| Formula | System | Method | Remark | Result |
|---|---|---|---|---|
| free-standing (001) slab of polar orthorhombic (Pca21) ZrO2 with 4 cation layers | polar axis c, in-plane lattice relaxed, with areas as cut, bare, faces named by its polarization as cut | r2SCAN on r2SCAN+rVV10 geometries | not checked against measurements; the film left that phase as it relaxed, and what it became depends on the search | excess energy per surface area (mean of both faces, relative to the crystal) 0.897 J/m²; energy relative to the bulk monoclinic (P21/c) phase 423.7 meV per cation; vacuum level at the polarization's positive face minus that at its negative face 0.00 eV |
| a free-standing (111) film of 2 cation layers cut from polar orthorhombic (Pca21) HfO2 | polar axis c, with 4 H2O taken up on each face per 45 Å² cell | PBEsol on r2SCAN+rVV10 geometries | not checked against measurements; includes the effect of the field from its faces' net charge | excess energy per surface area (mean of both faces, relative to the crystal and free H2O at 0 K) -0.363 J/m²; energy relative to the bulk monoclinic (P21/c) phase and free H2O at 0 K -194.2 meV per cation |
| a free-standing (112) film of 8 cation layers cut from tetragonal (P42/nmc) Hf0.5Zr0.5O2 | indexed on a 3.6 × 3.6 × 5.2 Å cell, Hf and Zr in alternate planes, in-plane lattice relaxed, with areas as cut, bare | HSE06 on r2SCAN+rVV10 geometries | not checked against measurements; the film left that phase as it relaxed, and what it became depends on the search | excess energy per surface area (mean of both faces, relative to the crystal) 1.376 J/m²; energy relative to the bulk monoclinic (P21/c) phase 518.6 meV per cation; magnitude of the difference between its faces' vacuum levels 0.01 eV |
| free-standing θ-Al2O3(-201) slab (C2/m) with 4 cation layers | indexed on a 11.8 × 2.9 × 5.6 Å cell, bare | r2SCAN+rVV10 | not checked against measurements; the film left that phase as it relaxed, and what it became depends on the search | excess energy per surface area (mean of both faces, relative to the crystal) 1.670 J/m²; energy relative to the bulk α (corundum, R-3c) phase 612.3 meV per cation; magnitude of the difference between its faces' vacuum levels 0.00 eV |
| a free-standing (0001) film of 10 cation layers cut from wurtzite (P63mc) GaN | bare | r2SCAN on r2SCAN+rVV10 geometries | not checked against measurements; the relaxation didn't fully converge; unsure, as the film's gap is nearly or fully closed in r2SCAN+rVV10; includes the effect of the field from its faces' net charge | excess energy per surface area (mean of both faces, relative to the crystal) 3.357 J/m²; energy relative to the bulk wurtzite (P63mc) phase 368.0 meV per cation |